Calculated properties

Crystal, Case, Theory, Remark, Result
romarchite (tin monoxide), "nitrogen-fluorine pair (N(O)–F(O)), charge 0, atom: N with 4 Sn at 2.16 to 2.20 Å, 1 F at 2.75 Å and 3 O at 2.78 Å, part of the defect", r2SCAN ΔSCF, such values missed their lab check, core-level N 1s binding-energy shift (relative to N on O's site at charge -1) 0.30 eV; initial-state part of the N 1s shift (relative to N on O's site at charge -1) 0.33 eV; final-state (screening) part of the N 1s shift (relative to N on O's site at charge -1) -0.03 eV
TiN(111) with a full layer of O on the sites of the next N layer and H on one O in three, "band of the symmetric Ti-O stretch of OH bonded to three Ti (mixed with the Ti-O stretch of O bonded to three Ti; the higher in wavenumber of 2 such; 3 modes per cell), in-plane cell area of 0.9 nm²", r2SCAN+rVV10, such values missed their lab check in r2SCAN+rVV10; an idealized termination, harmonic wavenumber (intensity-weighted mean) 495 cm-1; harmonic wavenumber with D in place of H 488 cm-1